crystal; symmetry; case; theory; Bader charge of Al (ground state) [e]; change in the Bader charge of Al (from the perfect crystal) [e]
α-Al2O3; R-3c; Ga on Al's site next to a vacancy of O, charge 0, atom: Al with 5 O at 1.85 to 1.96 Å, 1.9 Å from the defect; DFT (r2SCAN); 2.44; -0.08